At the r2SCAN level, the manganese cobalt phosphide MnCoP4 in P21212 shows a shear modulus of 154 GPa and a Young modulus of 360 GPa.